{"compound": "Y3CuAl5", "space_group": "P-62m", "method": "DFT (r2SCAN)", "states at the Fermi level [per eV per atom]": 0.47}
{"compound": "PtNiP", "space_group": "P2₁/m", "method": "DFT (r2SCAN)", "field gradient Vzz (Ni) [×10²¹ V/m²]": -2.26, "field gradient's asymmetry (Ni)": 0.96, "quadrupole coupling size (Ni) [MHz]": 8.87, "highest NQR line (Ni) [MHz]": 5.07, "field gradient Vzz (P) [×10²¹ V/m²]": -1.28, "field gradient's asymmetry (P)": 0.33}
{"compound": "C10H10HgI2N4", "space_group": "P-1", "method": "r2SCAN+rVV10", "calculated band gap [eV]": 1.68}
{"compound": "Sc₂OI₃", "space_group": "C2/m", "method": "hybrid DFT (HSE06)", "calculated band gap [eV]": 0.84}
{"compound": "InFr₄SbCl₁₂", "space_group": "P4/mmm", "method": "r2SCAN+rVV10", "electrons per atom (filled shells, Cl 3p)": 5.5, "band centre from the valence band top (filled shells, Cl 3p) [eV]": -1.63}
{"compound": "RuAlPbO₆", "space_group": "P3̄1c", "method": "hybrid DFT (HSE06)", "calculated band gap [eV]": 1.88}
{"compound": "InRhHo", "space_group": "P6̄2m", "method": "DFT (r2SCAN)", "colour CIELAB (L*)": 74, "colour CIELAB (a*)": 1, "colour CIELAB (b*)": -6, "colour CIELAB (C*)": 6}
{"compound": "InBiBaBr₆", "space_group": "P3̄1c", "method": "r2SCAN+rVV10", "field gradient Vzz (Ba) [×10²¹ V/m²]": 5.09, "field gradient's asymmetry (Ba)": 0.00, "quadrupole coupling size (Ba) [MHz]": 29.0, "highest NQR line (Ba) [MHz]": 14.5, "field gradient Vzz (Bi) [×10²¹ V/m²]": 1.64, "field gradient's asymmetry (Bi)": 0.00}
{"compound": "Sc2ZrTiO", "space_group": "P4/mmm", "method": "DFT (r2SCAN)", "interband ε2 (0.5 eV)": 75, "interband ε2 (0.75 eV)": 53, "interband ε2 (1 eV)": 31, "interband ε2 (1.25 eV)": 25, "interband ε2 (1.5 eV)": 25, "interband ε2 (2 eV)": 17}
{"compound": "ordered Hg₀.₂₅Cd₀.₇₅Te", "space_group": "P4̄3m", "method": "r2SCAN+rVV10", "distance to the next valence band [eV]": 0.00}
{"compound": "Mg4RhAu", "space_group": "C2/m", "method": "DFT (r2SCAN)", "volume [Å³/atom]": 17.8}
{"compound": "MnPd2Ag", "space_group": "P4/mmm", "method": "DFT (r2SCAN)", "interband ε2 (0.5 eV)": 43, "interband ε2 (0.75 eV)": 64, "interband ε2 (1 eV)": 39, "interband ε2 (1.25 eV)": 35, "interband ε2 (1.5 eV)": 29, "interband ε2 (2 eV)": 25}